Calculated properties

fcc Cu(111) junction with an Cl areal density of 3 × 10¹⁸ m⁻² between the two Cu leads, from bottom to top, no twist between close-packed directions, aligned leads by DFT-r2SCAN (remark: this method missed its lab check; an idealized interface) → minimum work of separation 1.85 J/m^2
tetragonal perovskite PTO, Fe_Ti by r²SCAN with HSE06 band edges (remark: a further charge may be stable; this method missed its lab check) → highest stable charge state 1 e, lowest stable charge state -2 e
surface-bound BBB on silicon-terminated NiSi2(111) by RPBE//rev-vdW-DF2 (remark: the same calculation in rev-vdW-DF2 missed its lab check; the surface itself rearranges) → E_f (vs. BH3(g), H2(g)) 0.00 eV
gas-phase dissociative ionization e⁻ + LaCl2(NHMe) → LaCl(NHMe) + Cl⁺ + 2 e⁻ by CCSD(T)//ωB97X-D3(BJ) (remark: not checked against measurements) → 0 K thermochemical threshold energy 18.25 eV